DFT results

formula, space group, case, method, remark, net spin on the atom (in its Voronoi cell) [electrons]
ferroelectric orthorhombic HfO2, -, "F–Y complex (F_O–Y_Hf), charge -1, spin 1/2, on the O site with 3 Hf at a mean 2.10 Å, about C1 symmetry, nucleus: Hf with 7 O at 2.04 to 2.27 Å, 5.75 Å from the atom with the most spin", PBEsol on HSE06 geometries, this charge is never the stable one; the electron may be partly the host's own, 0.004
4H-SiC, -, "P substituting for Si next to vanadium substituting for Si, 4H polytype, charge 0, spin 1, on the quasi-cubic site of Si and the quasi-cubic site of Si, about C1 symmetry, nucleus: Si with 4 C at 1.84 to 1.90 Å, 3.09 Å from the atom with the most spin, mean of 2 alike", r²SCAN on HSE06 geometries, -, 0.011
c-Si, -, "Au–Li complex (Au_Si–Li_i), charge -1, spin 1/2, about C1 symmetry, nucleus: Si with 4 Si at 2.36 to 2.37 Å, 3.86 Å from the atom with the most spin", r²SCAN on HSE06 geometries, -, 0.031
monoclinic ZrO2, P2_1/c, "Nb–Si complex (Nb_Zr–Si_Zr), charge 0, spin 1/2, about C1 symmetry, nucleus: Zr with 7 O at 2.03 to 2.36 Å, 3.5 Å from the atom with the most spin", r²SCAN on HSE06 geometries, -, 0.005